DFT results

rhombohedral KRb₂Cu₃P₂ [R-3m] was studied in PET-OMAD-S (machine-learned potential), where its elastic modulus C$_{44}$ equals 10.58 GPa, its ν (Hill average) equals 0.366, its longitudinal wave speed c$_{L}$ in a polycrystal equals 2.972 km s⁻¹, its polycrystalline shear wave velocity equals 1.367 km s⁻¹ and its Debye temperature (elastic) equals 158.1 K.